DFT results

At the rev-vdW-DF2 level, HCOOH(a) → HCO(a) + OH(a) on Mo(110) precovered with 2.7 × 10¹⁴ N(CH₃)₂/cm² (surface cell area 1.12 nm²) shows a C-O distance in the transition state (breaking bond) of 1.86 Å, a magnitude of the transition state's imaginary frequency (rigid slab) of 378 cm-1, a net Bader charge on the adsorbate in the transition state of -1.15 e and a zero-point correction to the forward barrier of -0.06 eV.
At the rev-vdW-DF2 level, the elementary step HCOOH* → HCO* + OH* on Ir(111) at an Cl precoverage of 7.8 nm⁻² (surface cell area 1.03 nm²) (remark: the layer rearranges into a higher form than its reference, and a lower one may exist; the search may have missed a lower arrangement of the layer) shows a C-O distance in the transition state (breaking bond) of 2.04 Å, a magnitude of the transition state's imaginary frequency (rigid slab) of 210 cm-1, a net Bader charge on the adsorbate in the transition state of -0.49 e and a zero-point correction to the forward barrier of -0.05 eV.